DFT results

Q: What does DD-RSH-CAM give for CaFNSr in Pmmn, no. 59?
A: The calculated band gap energy Eg from DD-RSH-CAM is 3.49 eV.

Task: estimate the DD-RSH-CAM result for CsLaTh2O6 in C2/m.
Answer: calculated band gap energy Eg from DD-RSH-CAM 5.38 eV

Q: What does DD-RSH-CAM give for KLi2AgP2O7 in C2221?
A: The calculated band gap energy Eg from DD-RSH-CAM is 7.90 eV.

Task: estimate the DD-RSH-CAM result for K2O3Pb2 in I2_13, no. 199.
Answer: calculated band gap energy Eg from DD-RSH-CAM 3.01 eV